4H-carborundum, magnesium on the silicon site paired with interstitial oxygen, 4H polytype, charge +1, spin 1/2, on the quasi-cubic site of Si, about C1 symmetry, nucleus: C with 4 Si at 1.87 to 1.90 Å, 2.85 Å from the atom with the most spin; r2SCAN on HSE06 geometries (remark: in a test radical the isotropic part was over 25% off the all-electron value); isotropic ¹³C hyperfine coupling a: 16.1 MHz; axial ¹³C hyperfine coupling b (A∥ = a + 2b): 7.21 MHz
cubic diamond (carbon), substitutional beryllium paired with substitutional nitrogen, charge 0, spin 1/2, about Cs symmetry, nucleus: C with 4 C at 1.53 to 1.55 Å, 2.41 Å from the atom with the most spin; r2SCAN on HSE06 geometries (remark: in a test radical the isotropic part was over 25% off the all-electron value); isotropic ¹³C hyperfine coupling a: 18.9 MHz; axial ¹³C hyperfine coupling b (A∥ = a + 2b): 4.78 MHz